Calculated properties

compound & space group & case & theory & result \\
\hline
Sb$_2$SeTe$_2$ & - & Br-for-Se substitution in a sheet, biaxial strain ε$_∥$ = +0.75%, Br doping level 14.3% & PBEsol & vertical distance between the top and bottom atoms 7.264 Å; average nearest-neighbor distance at the 3-coordinate dopant site 3.036 Å; areal strain based on area per atom 0.000 % \\
CoAuPb$_4$ & I422 & (100) surface, film thickness 13.8 Å & LDA & theoretical E$_{gap}$ 0.00 eV \\